Calculated properties

| Formula | Space group | System | Method | Electron effective mass [electron masses] |
|---|---|---|---|---|
| ordered Ga₀.₅Al₀.₅N | P3m1 | biaxial ε_∥ = +2.4%, (0001) plane | revPBE+D3(BJ) | 0.23 |